Crystal; Symmetry; Functional; Density of states within about 0.4 eV of the Fermi energy [states/eV per atom]
orthorhombic La4PtSeTeS; Imma; AM05; 0.692